DFT results

Task: estimate the HSE06-D3(BJ)//r²SCAN+rVV10 result for the reaction Ga(NH3)2* + 3 F* → Ga vacancy + GaF3(NH3)2(g) at a top Ga atom (originally bonded to 5 F) on GaF3(01-12) at its fivefold site (2.01 nm² cell) (remark: not checked against measurements; a state may be metastable).
Answer: desorption energy (E_des) of the etch product 4.30 eV